Calculated properties

* Mn3Fe3Si2 [R3m]: r2SCAN (remark: the magnetic order is undecided) net magnetic moment μ 0.00 Bohr magnetons per atom
* KBiNb4O4F16 [Pnn2]: r2SCANh, of the electrons alone, at long wavelengths index of refraction 1.568, birefringence 0.177
* K2MgSiTe4 [I-42m]: an optimally tuned hybrid (PBE-based, with a spin-orbit correction) theoretical Eg,dir − Eg,fund (OT hybrid functional) 0.13 eV
* BaAl2Si2 [Pnma]: r2SCAN+rVV10 formation energy -0.38 eV/atom